{"compound": "amorphous In-Zn-O with In:Zn = 1:3", "system": "O atom (bonded to 1 In and 3 Zn; 2.59 Å from the defect) at an O vacancy holding one H (charge -1; as H on metal; the missing O was bonded to 1 In and 3 Zn; nearest metals Zn at 1.5 Å, Zn at 1.7 Å, Zn at 1.8 Å, Zn at 2.6 Å and Zn at 2.9 Å)", "method": "DFT-r2SCAN", "remark": "such values missed their lab check; a learned potential made the glass; metals trap two of the electrons, and in HSE06 such forms are almost never as stable as charge +1", "¹⁷O quadrupolar coupling constant C_Q [MHz]": -2.31, "asymmetry parameter η of the electric field gradient tensor": 0.89}
{"compound": "dissociation of NbH⁻ into Nb and H⁻ in the gas phase", "method": "ωB97M-V//ωB97X-D3(BJ)", "remark": "not checked against measurements; a ground state's spin is unsure", "energy of dissociation at 0 K [eV]": 2.62}
{"compound": "gas-phase reaction InH2(OiPr) → InH2(OH) + propene", "method": "CCSD(T)//PBE0-D3(BJ)", "remark": "not checked against measurements", "reaction enthalpy ΔH_r at T = 298 K [kJ mol⁻¹]": 55.2}
{"compound": "two-atom system of uncharged Ga and Ru in free space", "system": "head-on impact, CM-frame energies, lowest electronic state obtained", "method": "scalar-relativistic r2SCAN", "remark": "not checked against measurements", "minimum interatomic separation R_min in a collision at 1 eV [angstrom]": 1.784, "minimum interatomic separation R_min in a collision at 3 eV [angstrom]": 1.701, "minimum interatomic separation R_min in a collision at 10 eV [angstrom]": 1.542, "minimum interatomic separation R_min in a collision at 30 eV [angstrom]": 1.337, "minimum interatomic separation R_min in a collision at 100 eV [angstrom]": 1.077, "minimum interatomic separation R_min in a collision at 300 eV [angstrom]": 0.840}
{"compound": "rutile GeO2", "space_group": "P42/mnm, #136", "system": "As interstitial (As_i)", "method": "HSE06 + a hydrogenic model with r2SCAN's band mass", "remark": "a lower state may be missing; the host's gap may be too narrow; this method missed its lab check", "E(+/0) - E_VBM [eV]": 3.78, "E_CBM - E(+/0) [eV]": 0.02}
{"compound": "InGaZnO4 (amorphous)", "system": "O atom (neighbours Ga at 1.87 Å (which has 4 O), Zn at 1.97 Å (4 O), Zn at 2.18 Å (3 O), In at 2.18 Å (4 O); 2.68 Å from the defect) at an O vacancy holding one H (charge 0; as H on metal; the missing O was bonded to 1 In and 3 Zn; nearest metals Zn at 1.7 Å, Zn at 1.9 Å, Zn at 2.6 Å, In at 2.7 Å and Ga at 3.2 Å)", "method": "DFT-r2SCAN", "remark": "not checked against measurements; a learned potential made the glass; this form is never the stable one in HSE06", "¹⁷O isotropic hfcc [MHz]": -67.5, "¹⁷O hyperfine tensor eigenvalue closest to zero [MHz]": -56.0, "¹⁷O hyperfine coupling A_yy (intermediate-magnitude principal value) [MHz]": -56.1, "principal value of A(¹⁷O) with the largest magnitude [MHz]": -90.3}
{"compound": "OH-terminated α-cristobalite SiO2(101) bearing 4.9 single Si–OH groups per square nanometer", "system": "B atom (in B2H5; bonded to 3 H and B, and to O of the surface) of the adsorbed product of the step O-H* + B2H6 → O-B2H5* + H2, θ = 0.61 nm⁻²", "method": "PBEsol ΔSCF on r2SCAN+rVV10 geometries", "remark": "its lab check passed, but had no case like this; the product may have lower forms", "B 1s core-electron binding energy (CEBE) from the adsorbate-free substrate's vacuum level on a scale anchored to one measured line [eV]": 197.68}
{"compound": "2H-MoSe2", "space_group": "P63/mmc", "system": "interstitial Mg, with the pure elements as reservoirs", "method": "rev-vdW-DF2 with HSE06 band edges", "remark": "a lower state may be missing; not checked against measurements", "E_form (E_F at midgap) [eV]": 0.41, "defect charge state q (E_F at midgap) [e]": 2}